Calculated properties

We ran HSE06 on AlTeS (P21/c) (+3% shear strain between [010] and [001]) (remark: doubtful) and found that its density of states within about 0.4 eV of the Fermi energy is 0.172 states/eV per atom.
When Ba2MgS2Br2 (I4/mmm) (+3.6% biaxial strain in the (001) plane) is calculated with SevenNet-0 (machine-learned potential), the E_strained − E_unstrained is 16.20 meV/atom and the average of the two in-plane principal stresses (tension taken as positive) is 2.217 GPa.
We ran vdW-DF2 on Mg2LaSi2 (P4/mmm, tetragonal) and found that its density of states within about 0.2 eV of the Fermi energy is 0.362 states/eV per atom.
We ran SevenNet-l3i5 (machine-learned potential) on Co2RuNi2Al5 (P4mm) and found that its elastic stiffness coefficient c44 is 76.71 GPa, its ν (Hill average) is 0.342, its polycrystalline longitudinal sound velocity is 6.442 km/s, its polycrystalline shear wave velocity is 3.155 km/s and its Debye temperature ΘD from the average sound velocity is 457.1 K.